First-principles data

Formula & Space group & Functional & Remark & Result \\
\hline
tetragonal LaNiPtSb2 & P4/nmm & r2SCAN & - & interband ε2 (3 eV) 11; interband ε2 (5 eV) 8.2 \\
TlTm$_{2}$CuS$_{4}$ & Cmcm, orthorhombic & r2SCAN & 4f levels left out & theoretical least direct gap 1.49 eV; theoretical band gap with spin-orbit coupling 1.12 eV; theoretical least direct gap with spin-orbit coupling 1.48 eV \\